First-principles data

(0001) surface of AlN with three fluorine atoms for every four outermost aluminum atoms, surface Al atom (bonded to 3 N and F; 1.8 Å below the adsorbate-free surface's top heavy atom; Al-N 1.86 to 1.93 Å, Al-F 1.90 Å) beside intact adsorbed AlCl3, at a coverage of 1.00/nm² / HSE06 ΔSCF on r2SCAN+rVV10 geometries (remark: its lab check passed, but had no case like this; the slab has an unscreened polarization field; partly dissociated, with a bond stretched by over 18%; the slab's own field lowers the top's lines by roughly 0.55 eV against the substrate's; its calibration, in a metal, may not carry over; at best metastable, as a reacted form is lower; a bond of the surface opens) / E_B(Al 2p3/2) (adsorbate-free surface E_vac = 0, calibrated to one experimental line): 80.93 eV
hydroxylated α-Al2O3(0001) (15.3 bridging OH/nm²), surface Al atom (bonded to 5 O; 1.4 Å below the adsorbate-free surface's top heavy atom) beside intact adsorbed WOCl4, at a coverage of 0.73/nm² / r2SCAN ΔSCF on r2SCAN+rVV10 geometries (remark: its lab check passed, but had no case like this; its calibration, in a metal, may not carry over; a bond of the surface opens) / E_B(Al 2p3/2) (adsorbate-free surface E_vac = 0, calibrated to one experimental line): 77.98 eV
bare TiN(100) surface, Al atom (in C2H6Al; bonded to 2 C, and to N and Ti of the surface) of the adsorbed product of the step AlMe3 → AlMe2* + Me*, at a coverage of 0.86/nm² / r2SCAN ΔSCF on r2SCAN+rVV10 geometries (remark: its lab check passed, but had no case like this; the program warned about the relaxation's electronic state; its calibration, in a metal, may not carry over; the product may have lower forms) / Al 2p3/2 core-level binding energy (CLBE, Fermi-level reference, aligned to one measured peak): 72.56 eV
clean (111) surface of aluminum, surface Al atom (bonded to 9 Al, and to O of the adsorbate; 0.2 Å above the adsorbate-free surface's top heavy atom) beside intact adsorbed Si(OEt)4, at a coverage of 0.91/nm² / PBEsol ΔSCF on r2SCAN+rVV10 geometries (remark: its lab check passed, but had no case like this) / Al 2p3/2 core-level binding energy (CLBE, Fermi-level reference, aligned to one measured peak): 73.07 eV / E_B(Al 2p3/2) − E_B(substrate Al 2p3/2): 0.43 eV